First-principles data

We ran r²SCAN on V_Si near the fully strained Si0.75Ge0.25/Si(001) heterointerface (2.0 Å into the Si from interface 1, at a site bonded to 4 Si, Fermi level at the VBM of Si0.75Ge0.25, against Si) (remark: one site in one model; a nearby site is lower; a lower state of another sort isn't counted; not checked against measurements) and found that its formation energy of the defect with charge q = +2 is 4.41 eV, its formation energy of the defect with charge q = +1 is 4.11 eV, its formation energy of the defect with charge q = 0 is 3.91 eV and its formation energy of the defect with charge q = -1 is 4.16 eV. We ran HSE06 (relaxed in HSE06) on a-In-Ga-Zn-O (In:Ga:Zn = 4:1:1) containing an O_i defect (peroxide dumbbell when relaxed at charge 0, O–Zn 2.04 Å and O–In 2.20/2.46 Å at one end, O–In 2.10/2.35 Å at the other, ε_F at CBM, vs. ½O2) (remark: a learned potential made the glass; not checked against measurements, and a related check on crystals missed; one site in one model) and found that its formation energy at charge 0 is 1.05 eV, its formation energy at charge -1 is 0.74 eV and its formation energy at charge -2 is -0.50 eV. When OSiO_ads on iridium (111) is calculated with r2SCAN+rVV10//rev-vdW-DF2 (remark: the same calculation in rev-vdW-DF2 missed its lab check), the formation energy relative to H2O(g), SiH4(g) and H2(g) is -1.63 eV. We ran r2SCAN+rVV10//rev-vdW-DF2 on CH3CHCH3 on Si-terminated C54-TiSi2(111) (remark: the same calculation in rev-vdW-DF2 missed its lab check) and found that its E_f (vs. CH4(g), H2(g)) is 1.59 eV. When the molecular H2 interstitial defect in a-In2O3 (relative to H2 in the gas phase, Fermi level at the CBM, averaged over positions next to voids) is calculated with HSE06 (relaxed in HSE06) (remark: a learned potential made the glass; not checked against measurements), the energy of formation at charge 0 with H2 remaining intact is 0.26 eV. When Ni(C2H5)Cl_ads on nickel (111) is calculated with optB88-vdW//rev-vdW-DF2 (remark: the same calculation in rev-vdW-DF2 missed its lab check), the formation energy relative to Ni(s), CH4(g), HCl(g) and H2(g) is 0.42 eV. When SiCl2N(C(CH3)(NCH3))(CH3) adsorbed on Ru/Si-terminated CsCl-type RuSi(110) is calculated with optB88-vdW//rev-vdW-DF2 (remark: the same calculation in rev-vdW-DF2 missed its lab check), the formation energy relative to CH4(g), NH3(g), SiH4(g), HCl(g) and H2(g) is -0.03 eV. When an interface-adjacent H interstitial at the coherent Al0.25Ga0.75N/GaN(0001) heterointerface (5.3 Å into the GaN from interface 1, the Ga face, (0001), of GaN against Al0.25Ga0.75N, bonded to 1 N at charge +1, bonded to 3 Ga at charge -1, Fermi level at the VBM of GaN, against H2 molecules) is calculated with r²SCAN (remark: one site in one model; not checked against measurements), the formation energy of the defect with charge q = +1 is -0.10 eV, the formation energy of the defect with charge q = 0 is 2.93 eV and the formation energy of the defect with charge q = -1 is 4.42 eV. We ran RPBE//rev-vdW-DF2 on CH3CNH_ads on rhodium (111) (remark: the same calculation in rev-vdW-DF2 missed its lab check) and found that its formation energy relative to CH4(g), NH3(g) and H2(g) is 2.46 eV. We ran rev-vdW-DF2 on BO adsorbed on Si-terminated tetragonal MoSi2(112) (remark: this method missed its lab check) and found that its formation energy relative to BH3(g), H2O(g) and H2(g) is -1.66 eV. We ran optB88-vdW//rev-vdW-DF2 on SiBr2N(CH3)2(ads) on HfSi(210) (Si-term., b < c < a) (remark: the same calculation in rev-vdW-DF2 missed its lab check; a bond is so stretched that an adsorbate may be little more than its pieces; some starts fell apart, so it may be short-lived) and found that its formation energy relative to CH4(g), NH3(g), SiH4(g), HBr(g) and H2(g) is -2.18 eV. When interstitial O in amorphous In-Zn oxide (In:Zn = 1:1) (at a site where it rests at charge 0 as a peroxide ion, with O bonded to Zn at 2.12 Å, In at 2.19 Å, and O bonded to In at 2.25 Å, In at 2.34 Å, In at 2.55 Å, Fermi level at the conduction band minimum, against ½O2) is calculated with HSE06 (relaxed in HSE06) (remark: a learned potential made the glass; not checked against measurements, and a related check on crystals missed; one site in one model; includes a lasting rearrangement of the glass), the formation energy at charge -1 is 0.77 eV and the formation energy at charge -2 is -0.15 eV. When interstitial F in amorphous In-Ga oxide (In:Ga = 1:2) (at a site where it rests at charge -1 as a fluoride ion, with F bonded to Ga at 1.87 Å, Fermi level at the conduction band minimum, against ½F2) is calculated with r²SCAN (remark: a learned potential made the glass; not checked against measurements; one site in one model), the formation energy at charge -1 is -3.24 eV. We ran HISS on self-trapped holes (a peroxide at charge +2) in amorphous In-Ga oxide (In:Ga = 3:1) (on atoms within a few Å of an O site at the top of the valence band, originally bonded to In at 2.02 Å, In at 2.05 Å, In at 2.10 Å, Fermi level at the conduction band minimum, against the perfect film) (remark: a learned potential made the glass; not checked against measurements, and a related check on crystals missed; a single hole may be bound too weakly; one site in one model) and found that its formation energy at charge +1 is 2.38 eV. When Pt(MeCp)(CH3)2 adsorbed on Pt(111) is calculated with RPBE//rev-vdW-DF2 (remark: the same calculation in rev-vdW-DF2 missed its lab check), the formation energy with Pt(s), CH4(g) and H2(g) as reference states is 9.07 eV. We ran r²SCAN on Si on C's site near the interface of SiO2 on 4H-SiC(11-20) (6.8 Å into the 4H-SiC from interface 2, at a site bonded to 4 Si, Fermi level at the VBM of 4H-SiC, against Si and graphite) (remark: one site in one model; not checked against measurements) and found that its formation energy of the defect with charge q = +1 is 4.20 eV and its formation energy of the defect with charge q = 0 is 4.23 eV.